DFT results

We ran r2SCAN on Zr2N2O in #11 (input structure in space group P-1) and found that its energy per atom referenced to the P21/m structure is 0.00 meV atom⁻¹. We ran SevenNet-l3i5 (machine-learned potential) on Li2HfMoO6 in #148 and found that its K0 is 136 GPa. We ran PBEsol on ZrMoSiGe in #47 (remark: doubtful: it relaxed to a cell whose proportions differ from the given one's by over 8%) and found that its volume per atom is 16 Å³/atom. When CaF2-type PtAl2 (-2% (001) biaxial strain) is calculated with PBEsol, the electronic DOS in a window of about ±0.2 eV centered on the Fermi energy is 0.394 states/eV per atom, the average band velocity magnitude at EF is 9.730 10⁵ m/s, the strain energy per atom is 7.062 meV atom⁻¹ and the mean in-plane stress σ∥ (positive = tensile) is -3.107 GPa. We ran LDA on ZrCr2MoN4 in P3m1 (P3m1 order with 12% unlike pairs) (remark: not the ground state) and found that its volume per atom is 9 Å³/atom. We ran SevenNet-0 (machine-learned potential) on Cr2CN in #123 (P = 8 GPa) and found that its volume per atom is 8 Å³/atom. When MnBr2 in C2/m (at 3 GPa) is calculated with rev-vdW-DF2, the lattice constant a is 6.464 angstrom, the lattice parameter b is 3.736 angstrom, the unit cell dimension c is 5.887 angstrom, the theoretical density is 5.016 g/cm^3, the nearest-neighbor distance averaged over all atoms is 2.635 angstrom and the shortest bond length from Mn to its first coordination sphere is 2.635 angstrom. As measured, MnBr2 (CdI2 type, P-3m1) at ambient pressure has a density of 4.385 g/cm³ (298 K, pycnometry in toluene). When RbLuTi2O6 in Amm2 is calculated with HSE06, the calculated smallest direct gap is 4.528 eV. When Sn2GeSi in #160 is calculated with PBE, the volume per atom is 29 Å³/atom. When PdPTe in #8 (+2% [100] uniaxial strain, lateral dimensions fixed) is calculated with MACE-MPA-0 (machine-learned potential) (remark: doubtful: it relaxed to a cell whose proportions differ from the given one's by over 8%), the strain energy per atom is 2.059 meV atom⁻¹ and the σ_uniaxial (tensile > 0) is 1.444 GPa. We ran PBE on Bi2ScAlO6 in #123 and found that its E_form is -2.0 eV atom⁻¹. When GeCr2SiTe6 in #146 is calculated with rVV10, the effective mass of electrons is 0.92 m_e. When SnPtS4 in P2/m (+1% biaxial strain in the (100) plane, other dimensions held) is calculated with PET-OMat-S+D3(BJ) (machine-learned potential), the lowest ω_opt(Γ) (< 0 if imaginary) is 100.4 1/cm. We ran RPBE on Cd2ZnSTe2 in #156 and found that its c44 is 12.87 GPa, its νH is 0.342, its speed of sound (longitudinal, polycrystalline) is 3.285 km/s, its transverse sound velocity vt of the polycrystalline aggregate is 1.608 km/s and its Debye temperature derived from elastic moduli is 169.0 K. When LuAlTa2O8 in #3 is calculated with revPBE, the harmonic mean of the directional hole effective masses is 1.918 m_e. When TaNbP2 in #44 (+1.2% (010) biaxial strain) is calculated with SevenNet-0 (machine-learned potential), the lowest ω_opt(Γ) (< 0 if imaginary) is 108.4 1/cm. When W2CrOsO12 in #44 is calculated with PET-OMat-S (machine-learned potential), the volume per atom is 14 Å³/atom. When Mg2CdZnS4 in #121 is calculated with PBE, the static εr is 8. We ran GFN1-xTB (tight binding) on Mo4SSe7 in #156 (-0.5% (0001) biaxial strain) (remark: doubtful: it relaxed to a cell whose proportions differ from the given one's by over 8%) and found that its volume per atom is 20 Å³/atom. We ran vdW-DF2 on HfTi3 in Imm2 (-2.4% uniaxial strain along [100]) and found that its volume per atom is 19 Å³/atom. We ran LDA on Li2AgPb in #216 and found that its electronic DOS in a window of about ±0.2 eV centered on the Fermi energy is 0.253 states/eV per atom, its average band velocity magnitude at EF is 10.58 10⁵ m/s, its Voigt–Reuss–Hill shear modulus is 21.28 GPa, its Hill-averaged Young's modulus is 56.44 GPa, its c11 is 63.48 GPa and its c12 is 49.43 GPa. We ran PBEsol on rhombohedral LaAlO3 in R-3c (-1% biaxial strain in the (0001) plane) and found that its strain energy per atom is 3.252 meV atom⁻¹ and its mean in-plane stress σ∥ (positive = tensile) is -4.558 GPa. When MgAg2 in #63 (P = 8 GPa) is calculated with PW91, the electronic DOS in a window of about ±0.2 eV centered on the Fermi energy is 0.305 states/eV per atom. We ran PBEsol on CaPdF6 in #148 (-2% (0001) biaxial strain) and found that its calculated smallest direct gap is 2.143 eV.